DFT results

CuCe₂RbS₄ (Cmcm, #63); r²SCAN+rVV10; electron effective mass along a: 0.55 mₑ; b-axis electron effective mass: 1.0 mₑ; electron effective mass along [001]: 3.0 mₑ
Sr2LaGaSe5 (Cmc21); r²SCAN+rVV10; electric field gradient Vzz at La: 1.14 ×10²¹ V/m²; EFG asymmetry (La): 0.25; magnitude of the La quadrupole coupling constant: 5.68 MHz; highest nuclear quadrupole resonance frequency of lanthanum: 1.21 MHz; electric field gradient Vzz at Ga: -4.54 ×10²¹ V/m²; EFG asymmetry (Ga): 0.26
PdBaP₂O₇ (Pnma, #62); r²SCAN; effective mass of holes in the b direction: 0.36 mₑ
Mg₁₄CaSi (Amm2, #38); r²SCAN; Bader partial charge averaged over Ca sites: 1.18 e; Bader partial charge averaged over Si sites: -2.71 e
Ru₃MoV₂ (P4/mmm, #123); r²SCAN; R(450 nm): 63 %; R(550 nm): 63 %; R(633 nm): 64 %; R(650 nm): 64 %
Rb2CeBr2Cl4 (I4/mmm); r²SCAN+rVV10; computed band gap: 1.6 eV
monoclinic MnBiO₃ (C2/c, #15); r²SCAN+U; electric field gradient Vzz at Bi: -39.0 ×10²¹ V/m²; EFG asymmetry (Bi): 0.29; magnitude of the Bi quadrupole coupling constant: 398 MHz; highest nuclear quadrupole resonance frequency of bismuth: 65.8 MHz
In₅RbI₆ (C2/m, #12); r²SCAN+rVV10; occupied I 5p band center relative to the valence band maximum: -2.56 eV
In₃Rh₄Y₂ (Cmce, #64); r²SCAN; orbital-resolved DOS at EF for Y 4d (eV⁻¹ per Y atom): 0.35; orbital-resolved DOS at EF for Rh 4d (eV⁻¹ per Rh atom): 0.45; orbital-resolved DOS at EF for In 5s (eV⁻¹ per In atom): 0.062; orbital-resolved DOS at EF for In 5p (eV⁻¹ per In atom): 0.36
EuPSe₃ (P2₁/c, #14); r²SCAN+rVV10; electron DOS mass mde: 0.94 mₑ; effective density of states at the conduction band edge at 300 K: 2.3e+19 per cm³; energy difference from the first conduction band to the next with the same spin: 0.14 eV; energy distance to the bottom of the conduction band of opposite spin: 0.05 eV; hole DOS mass mdh: 36 mₑ; effective valence band density of states (300 K): 5.5e+21 per cm³
In₃Cu₃Mg₂ (P6₃/mcm, #193); r²SCAN; volume-normalized absorption cross section of a small nanosphere in water (400–700 nm): 8.1 μm²/μm³; volume-normalized absorption cross section of a small nanosphere in water (700–1350 nm): 2.6 μm²/μm³
NaCaGeO₄H (P2₁, #4); HSE06; computed band gap: 5.6 eV